Task: estimate the PET-OMat-S (machine-learned potential) result for TiNbCo$_{3}$Al$_{3}$ (space group Pmm2, orthorhombic).
Answer: frequency of the lowest Γ-point optical mode (negative values denote imaginary frequencies) 31.86 1/cm

Task: estimate the hybrid DFT (HSE06) result for MnGaAl$_{2}$ (space group I4/mmm, tetragonal) (remark: doubtful).
Answer: frequency of the lowest Γ-point optical mode (negative values denote imaginary frequencies) 136.0 1/cm

Task: estimate the DFT-PBEsol result for Ag$_{7}$Cu (space group Fmmm, orthorhombic).
Answer: frequency of the lowest Γ-point optical mode (negative values denote imaginary frequencies) 66.47 1/cm

Q: What does DFT (r2SCAN) give for Mg$_{3}$PdGa$_{2}$Al$_{3}$ (space group P$\bar{6}$2m, hexagonal)?
A: The frequency of the lowest Γ-point optical mode (negative values denote imaginary frequencies) is 116.6 1/cm.

Q: What does DFT-PBEsol give for Zn$_{4}$NiAuGa$_{2}$ (space group P4/mmm, tetragonal)?
A: The frequency of the lowest Γ-point optical mode (negative values denote imaginary frequencies) is -62.27 1/cm.

Task: estimate the MACE-MPA-0 (machine-learned potential) result for ordered MgSe$_{0.8}$Te$_{0.2}$ (space group I4/mmm, tetragonal).
Answer: frequency of the lowest Γ-point optical mode (negative values denote imaginary frequencies) 50.48 1/cm

Task: estimate the DFT-PBEsol result for ScAg2BiS4 (space group P2/m).
Answer: frequency of the lowest Γ-point optical mode (negative values denote imaginary frequencies) 20.86 1/cm, strong optical absorption onset E$_{onset}$ at 10 μm⁻¹ 1.657 eV, reflectivity at 589 nm 49.01 %, index of refraction at 589 nm 4.862, 589 nm extinction coefficient 1.945 and index of refraction at 193 nm 1.480

Q: What does SevenNet-l3i5+D3(BJ) (machine-learned potential) give for Nb$_{3}$TeCl$_{7}$ (space group P3m1, trigonal)?
A: The frequency of the lowest Γ-point optical mode (negative values denote imaginary frequencies) is 77.95 1/cm.

Q: What does DFT-PBEsol give for MgMnZn (space group P4/nmm, tetragonal)?
A: The frequency of the lowest Γ-point optical mode (negative values denote imaginary frequencies) is 105.9 1/cm.

Task: estimate the MACE-MPA-0 (machine-learned potential) result for HgRu$_{2}$P (space group Cmcm, orthorhombic) (remark: doubtful: it relaxed to a cell whose proportions differ from the given one's by over 8%).
Answer: frequency of the lowest Γ-point optical mode (negative values denote imaginary frequencies) 48.90 1/cm

Q: What does PET-OMAD-S (machine-learned potential) give for BAl$_{6}$P$_{2}$As$_{5}$ (space group Imm2, orthorhombic)?
A: The frequency of the lowest Γ-point optical mode (negative values denote imaginary frequencies) is 55.54 1/cm.

Task: estimate the DFT (LDA) result for thiourea (CH4N2S) (space group Pnma).
Answer: frequency of the lowest Γ-point optical mode (negative values denote imaginary frequencies) -53.31 1/cm